{"formula": "ScNb2B6 (scandium niobium boride)", "sg": "P6/mmm", "xc": "r2SCAN+rVV10", "volume per atom [Å3/atom]": 9.4}